Simulation summary

When Cu2CaO4 in I41/a is calculated with r²SCAN, the lattice contribution to the thermal conductivity at 300 K, maximized over direction (Boltzmann equation, r2SCAN functional) is 20.01 W/(m K).
We ran r2SCAN+rVV10 on Ba2BiInS5 in Cmc21 and found that its lattice contribution to the thermal conductivity at 300 K, maximized over direction (Boltzmann equation, r2SCAN functional) is 2.80 W/(m K).
We ran r2SCAN+rVV10 on PbSc2Te4 in C2/m and found that its lattice contribution to the thermal conductivity at 300 K, maximized over direction (Boltzmann equation, r2SCAN functional) is 1.67 W/(m K).
When cadmium indium selenide (CdIn2Se4) in I-42m is calculated with r2SCAN+rVV10, the lattice contribution to the thermal conductivity at 300 K, maximized over direction (Boltzmann equation, r2SCAN functional) is 4.83 W/(m K).
When ScVO8S2 in P21/c is calculated with r²SCAN, the lattice contribution to the thermal conductivity at 300 K, maximized over direction (Boltzmann equation, r2SCAN functional) is 2.21 W/(m K).
When Ga4GeSb2Se in I-4 (temperature: 300) is calculated with r²SCAN, the lattice contribution to the thermal conductivity at 300 K, maximized over direction (Boltzmann equation, r2SCAN functional) is 10.47 W/(m K), the κL (avg., isotopically pure, 300 K, r2SCAN-BTE) is 10.22 W/(m K), the 4ph scattering rate Γ_4ph normalised by the total rate for heat-carrying modes at 300 K (BTE with r2SCAN force constants) is 8.8 %, the Λ50 at 300 K (phonon BTE, r2SCAN) is 115.5 nm, the r2SCAN phonon thermal conductivity in the a direction at 300 K from Boltzmann transport theory is 10.47 W/(m K) and the r2SCAN lattice thermal conductivity κL in the b direction at 300 K from the phonon Boltzmann equation is 10.47 W/(m K).
We ran r²SCAN on ZnCd3Se4 in P-43m (temperature: 300, grain: 1) and found that its lattice contribution to the thermal conductivity at 300 K, maximized over direction (Boltzmann equation, r2SCAN functional) is 5.77 W/(m K), its κL (avg., isotopically pure, 300 K, r2SCAN-BTE) is 5.86 W/(m K), its 4ph scattering rate Γ_4ph normalised by the total rate for heat-carrying modes at 300 K (BTE with r2SCAN force constants) is 23.8 %, its Λ50 at 300 K (phonon BTE, r2SCAN) is 139.6 nm, its r2SCAN phonon thermal conductivity in the a direction at 300 K from Boltzmann transport theory is 5.77 W/(m K) and its r2SCAN lattice thermal conductivity κL in the b direction at 300 K from the phonon Boltzmann equation is 5.77 W/(m K).
When Cu2BeGeTe4 in I-4 is calculated with r²SCAN, the lattice contribution to the thermal conductivity at 300 K, maximized over direction (Boltzmann equation, r2SCAN functional) is 11.91 W/(m K).